Computed values

DFT-r2SCAN run on tetragonal intermetallic Ir2NbAl(213) surface in I4/mmm, no. 139 finished: workfunction = 4.61 eV
DFT-r2SCAN run on Mn3Ni12Sb in Im-3m finished: shear modulus = 91 GPa, Young's modulus = 235 GPa
RPBE run on alpha-Ag3O4V(11-1) surface (remark: relaxed again to an a axis 15% longer than its try's) finished: RPBE ΔE_ads(*H) = 0.27 eV
r²SCAN+U run on monoclinic InNi15O32Si8 in Cm, no. 8 finished: atomic volume = 9.5 Å³/atom
r²SCAN+rVV10 run on Hg2O7Ru2 pyrochlore(210) surface finished: surface energy per unit area = 1.38 J/m²
DFT-r2SCAN run on ZrTi2O in Cmmm, (001) surface finished: surface energy per unit area = 2.35 J/m²
DFT-HSE06 run on Ag8Cd16AuAl7O32 in C2 finished: calculated band gap = 1.02 eV
DFT-r2SCAN run on rhombohedral titanium aluminum carbide Ti2Al4C5 in R-3m, no. 166 finished: heat of formation = -0.42 eV atom⁻¹
DFT-PBEsol run on tetragonal Si3V5(111) surface finished: workfunction = 4.43 eV
r²SCAN+rVV10 run on mullite-type Mn2O5Y finished: heat of formation = -2.79 eV atom⁻¹
DFT-r2SCAN run on monoclinic strontium ruthenium oxide Sr4Ru4O11 in Pm, no. 6 finished: magnetic moment per atom = 0.42 μ_B/atom
revTPSS run on monoclinic CNSc4 in P2/m, no. 10 finished: magnetic moment per atom = 0.00 μ_B/atom
DFT-r2SCAN run on cubic intermetallic PaNi4Pt in F-43m, no. 216 finished: shear modulus = 80 GPa, Young's modulus = 212 GPa
DFT-r2SCAN run on triclinic CuGe24MoP6Si32 in P1, no. 1 finished: bulk modulus B_0 = 83 GPa
DFT-r2SCAN run on indium nitride InN, point defect C_i finished: binding energy E_b of one inserted C atom = -3.78 eV, relaxation volume of one C interstitial = 20.0 Å3, Δμ_tot of the cell upon incorporation of a single C atom = 0.98 Bohr magnetons
DFT-r2SCAN run on KAg2PS4 in I-42m finished: magnetic moment per atom = 0.00 μ_B/atom
DFT-r2SCAN run on tetragonal Cr2O6Te in P42/mnm, no. 136 finished: magnetic moment per atom = 0.00 μ_B/atom
DFT-r2SCAN run on cubic intermetallic Mn15Ni16Sn(110) surface in Fm-3m, no. 225 finished: surface energy per unit area = 1.88 J/m²
DFT-r2SCAN run on trigonal O6SnSrTe(2-1-12) surface in P312, no. 149 finished: surface energy per unit area = 1.08 J/m²
HSE06+D3 run on monoclinic Ag2SSe3SnZn in Cm, no. 8 finished: calculated band gap = 0.87 eV
G₀W₀@r²SCAN (with r²SCAN's spin-orbit coupling added) run on rhombohedral GeHfSe3 in R-3, no. 148 finished: calculated lowest direct G₀W₀ quasiparticle gap including SOC = 1.57 eV, lowest direct bandgap relative to the fundamental bandgap (one-shot GW with spin-orbit interaction) = 0.48 eV
r²SCAN+U run on triclinic iron titanium oxide Fe7Ti3O15 in P-1, no. 2, neutral point defect V_Ti finished: ΔM_tot per vacancy = -2 Bohr magnetons
the study of adsorption in HSE06 (starting from r²SCAN's structures) run on hexagonal niobium chromium silicide NbCrSi(11-21) surface in P-62m, no. 189 finished: energy of hydrogen adsorption with the Heyd–Scuseria–Ernzerhof (HSE06) functional = -1.04 eV, energy of sulfur adsorption with the Heyd–Scuseria–Ernzerhof (HSE06) functional = -2.50 eV, E_ads(H) − E_ads(S) (HSE06) = 1.46 eV
DFT-r2SCAN run on tetragonal yttrium boride YB4(201) surface in P4/mbm, no. 127 finished: surface energy per unit area = 2.15 J/m²